First-principles data

## orthorhombic Ru2P (Pnma, #62)
r2SCAN meta-GGA results
real part of the dielectric constant at a wavelength of 633 nm: 2.8
ε″(633 nm): 32

## C6H3O2NCl2 (P-1)
r2SCAN+rVV10 results
hole effective mass along a direction 7° from [1−1−1]: 3.2 m0
hole effective mass along a direction 18° from [11−1]: 7.0 m0
hole effective mass along a direction 15° from [1−11]: 31 m0

## 3C-BaOsO3
r2SCAN meta-GGA results
ωp: 3.03 eV
square root of the mean-square Fermi velocity: 4.92 ×10⁵ m/s
ρλ: 27.5 ×10⁻¹⁶ Ω m²

## orthorhombic Ta2NbWB4 (Amm2, #38)
r2SCAN meta-GGA results
reflectance (λ = 450 nm): 46 %
reflectance (λ = 550 nm): 55 %
reflectance (λ = 633 nm): 57 %
reflectance (λ = 650 nm): 57 %

## monoclinic Na5USe5 (C2/m, #12)
HSE06 hybrid DFT results
theoretical lowest direct bandgap: 2.04 eV

## La2FeCoGe2C (Cm)
r2SCAN meta-GGA results
largest spin magnetic moment in an atom-centered sphere: 1.77 μ_B

## monoclinic CaCeAg2Cl8 (P2/m, #10)
r2SCAN+rVV10 results
shortest Ag–Cl distance: 2.63 Å
shortest Ce–Cl distance: 2.63 Å
shortest Ca–Cl distance: 2.64 Å

## tetragonal MnPd9Zn2 (P4/mmm, #123)
r2SCAN meta-GGA results
N_3d(EF) of Mn in states/(eV·Mn atom): 0.25
N_4d(EF) of Pd in states/(eV·Pd atom): 1.04
N_3d(EF) of Zn in states/(eV·Zn atom): 0.012

## tetragonal Ca5Au4Bi (P4/mmm, #123)
r2SCAN meta-GGA results
maximum ρλ over the transport axes: 28.9 ×10⁻¹⁶ Ω m²

## orthorhombic Ca3La3Si4 (Amm2, #38)
r2SCAN meta-GGA results
400–700 nm absorption cross section per volume of a sphere in water in the small-particle limit: 16 μm²/μm³
700–1350 nm absorption cross section per volume of a sphere in water in the small-particle limit: 4.0 μm²/μm³

## Au2SiBi (R-3m)
r2SCAN meta-GGA results
shortest Au–Si distance: 2.57 Å
shortest Au–Bi distance: 3.00 Å

## cubic Na6AgCl8 (Fm-3m, #225)
r2SCAN meta-GGA results
N_4d(EF) of Ag in states/(eV·Ag atom): 2.17
N_3p(EF) of Cl in states/(eV·Cl atom): 0.50

## orthorhombic RaRhF5 (Immm, #71)
r2SCAN meta-GGA results
energy separation between the two highest valence bands: 0.05 eV

## orthorhombic Ca(SCN)2·2H2O (Pnma, #62)
r2SCAN+rVV10 results
theoretical bandgap energy: 4.3 eV

## rhombohedral Na3GdCl6 (R3, #146)
r2SCAN+rVV10 results
valence-band hole effective mass within the ab plane: 6.9 m0
c-axis hole effective mass: 3.4 m0

## hexagonal Ti2IrGa3 (P6_3/mmc, #194)
r2SCAN meta-GGA results
mean atoms-in-molecules (AIM) basin volume for Ti: 10.9 Å3
mean atoms-in-molecules (AIM) basin volume for Ir: 22.5 Å3
mean atoms-in-molecules (AIM) basin volume for Ga: 16.1 Å3